Crystal	System	Theory	Remark	Result
a-InGaZnO (In:Ga:Zn = 1:3:2)	O atom (of those within 4 Å) whose 1s level changes most at interstitial H (charge -1)	HSE06 on r2SCAN geometries	such values missed their lab check; a learned potential made the glass; some sites aren't minima in HSE06; some sites include a lasting rearrangement of the glass; most sites probably have a lower form	mean absolute value of C_Q(O-17) over the 3 sites bonded to 1 In, 2 Ga plus 1 Zn 2.26 MHz; mean absolute value of C_Q(O-17) over the 6 sites bonded to 1 In, 1 Ga plus 1 Zn 4.41 MHz; mean absolute value of C_Q(O-17) over the 4 sites bonded to 1 In, 1 Ga plus 2 Zn 2.93 MHz
am-Ga<sub>2</sub>O<sub>3</sub>	O atom (of those within 4 Å) whose 1s level changes most at an O vacancy holding one H (charge -1; with two electrons trapped on metals)	LAK on r2SCAN geometries	such values missed their lab check; a learned potential made the glass; some sites aren't minima in HSE06; some sites include a lasting rearrangement of the glass	mean magnitude of the ¹⁷O quadrupolar coupling constant C_Q over 27 sites 4.80 MHz; smallest absolute ¹⁷O quadrupole coupling constant C_Q among 27 sites 2.76 MHz; maximum magnitude of the ¹⁷O quadrupolar coupling constant C_Q over 27 sites 7.04 MHz; spread (1 s.d.) in the absolute value of the nuclear quadrupole coupling constant C_Q of ¹⁷O among 27 sites 0.93 MHz; average of abs(C_Q) for oxygen-17 over the 4 sites where it is bound to 2 Ga 4.77 MHz; average of abs(C_Q) for oxygen-17 over the 22 sites where it is bound to 3 Ga 4.90 MHz
a-InGaZnO (In:Ga:Zn = 1:2:1)	O atom (of those within 4 Å) whose 1s level changes most at an O vacancy (charge +2)	r²SCAN	such values missed their lab check; a learned potential made the glass; some sites aren't minima in HSE06; some sites include a lasting rearrangement of the glass	mean magnitude of the ¹⁷O quadrupolar coupling constant C_Q over 34 sites 4.23 MHz; smallest absolute ¹⁷O quadrupole coupling constant C_Q among 34 sites 1.32 MHz; maximum magnitude of the ¹⁷O quadrupolar coupling constant C_Q over 34 sites 6.62 MHz; spread (1 s.d.) in the absolute value of the nuclear quadrupole coupling constant C_Q of ¹⁷O among 34 sites 1.49 MHz; average absolute ¹⁷O quadrupole coupling constant C_Q for the 6 sites where O is bonded to 2 Ga and 1 Zn 5.32 MHz; average absolute ¹⁷O quadrupole coupling constant C_Q for the 3 sites where O is bonded to 2 Ga and 2 Zn 3.80 MHz
a-InGaZnO (In:Ga:Zn = 2:3:1)	O atom (of those within 4 Å) whose 1s level changes most at an O vacancy (charge 0)	HSE06 on r2SCAN geometries	such values missed their lab check; a learned potential made the glass; some sites may ionize in a larger cell; some sites include a lasting rearrangement of the glass	mean magnitude of the ¹⁷O quadrupolar coupling constant C_Q over 32 sites 4.23 MHz; smallest absolute ¹⁷O quadrupole coupling constant C_Q among 32 sites 1.11 MHz; maximum magnitude of the ¹⁷O quadrupolar coupling constant C_Q over 32 sites 5.86 MHz; spread (1 s.d.) in the absolute value of the nuclear quadrupole coupling constant C_Q of ¹⁷O among 32 sites 1.17 MHz; average absolute ¹⁷O quadrupole coupling constant C_Q for the 6 sites where O is bonded to 2 In and 1 Ga 4.62 MHz; mean absolute value of C_Q(O-17) over the 3 sites bonded to 2 In, 1 Ga plus 1 Zn 2.37 MHz